Simulation summary

the (110) AgInSeS surface in Cc, monoclinic (Ag-terminated, with Se beneath, from the bulk band edges) was studied in r2SCAN+rVV10, where its IP equals 5.5 eV. Within r2SCAN with HSE06 band edges, carbon incorporated on the antimony sublattice in Ti$_2$FePtSb$_2$ in I-42d, tetragonal (remark: further charges may be stable) is found to have an ε(+2/+1) − E$_v$ of 0.47 eV, an E$_c$ − ε(+2/+1) of 1.13 eV, an ε(+1/−1) − E$_v$ of 0.70 eV and an E$_c$ − ε(+1/−1) of 0.90 eV. BaMnS$_2$ in Cmcm, orthorhombic was studied in r2SCAN+rVV10, where its total magnetic moment per atom equals 0.0 μB/atom. Dilute nitrogen incorporated on the sulfur sublattice in Zr$_5$Pb$_3$S in P6$_3$/mcm, hexagonal was studied in DFT (r2SCAN) (remark: with a chemical potential of -3.92 eV for the replaced atom), where its enthalpy of dissolution of the solute from its elemental form equals -3.43 eV. Zirconium incorporated on the yttrium sublattice in Y$_2$(CN$_2$)$_3$ in C2/m, monoclinic (in equilibrium with the phases into which the crystal would decompose) was studied in r2SCAN with HSE06 band edges (remark: further charges may be stable), where its formation energy in the +1 charge state with the Fermi level at the valence band maximum equals -0.32 eV and its formation energy in the 0 charge state with the Fermi level at the valence band maximum equals 2.27 eV. Within hybrid DFT (HSE06), the (001) FeGa$_2$Se$_4$ surface in I-4, tetragonal (terminated by half a plane of Ga, with 2 Se beneath, from the bulk band edges) is found to have an IP of 6.3 eV. Dilute boron incorporated on the germanium sublattice in CrGe in P2$_1$3, cubic was studied in DFT (r2SCAN) (remark: with a chemical potential of 0.0 eV for the replaced atom), where its enthalpy of dissolution of the solute from its elemental form equals 1.30 eV. Within DFT (r2SCAN), the (001) La$_2$Te$_4$O$_{11}$ surface in C2/c, monoclinic (terminated by half a plane of O, with Te beneath, from the bulk band edges) is found to have an IP of 5.8 eV. Within hybrid DFT (HSE06), nitrogen incorporated on the oxygen sublattice paired with a lithium interstitial in monoclinic HfO$_2$ in P2$_1$/c, monoclinic (remark: some electrons of N_O–Li_i(-2) may be the host's own; shallow levels aren't counted) is found to have a lowest stable q of -2 e. Within DFT (r2SCAN), a neutral vacant cobalt site in skutterudite CoSb$_3$ (Co-rich) is found to have an unrelaxed E$_{form}$ of 2.54 eV. Within r2SCAN with HSE06 band edges, lithium incorporated on the calcium sublattice in SrCaNF in R3m, rhombohedral (remark: further charges may be stable) is found to have a number of unpaired electrons in the 0 charge state of 1 and a number of unpaired electrons in the -1 charge state of 0.00. Zn$_4$Te$_3$Se in P-43m, cubic was studied in r2SCAN+rVV10, where its atomic volume equals 27 Å^3/atom. A vacant bismuth site in Zr$_2$Pt$_2$GaBi in I-42d, tetragonal was studied in DD-RSH-CAM, where its ε(+1/0) − E$_v$ equals 0.46 eV, its E$_c$ − ε(+1/0) equals 0.60 eV, its ε(0/−1) − E$_v$ equals 0.65 eV, its E$_c$ − ε(0/−1) equals 0.41 eV, its ε(−1/−2) − E$_v$ equals 0.81 eV and its E$_c$ − ε(−1/−2) equals 0.24 eV. Within DFT (r2SCAN), the (0001) ErHg$_3$ surface in P6$_3$/mmc, hexagonal (ErHg$_3$-terminated, with ErHg$_3$ beneath) is found to have an E$_{vac}$ − E$_F$ of 3.9 eV. The (10-10) surface of CaScIrO6 in P-31c (ending in Sc (out of ScIrO2) over 2 O, IrO2 (out of ScIrO2) and 2 O) was studied in DFT (r2SCAN), where its E$_{vac}$ − E$_F$ equals 5.3 eV. A neutral vacant titanium site in Ba$_4$Ti$_{11}$O$_{26}$ in P1, triclinic (site 1a at 0.12 0.87 0.32, Ti-rich) was studied in DFT (r2SCAN), where its change in net magnetic moment equals 0.0 Bohr magnetons.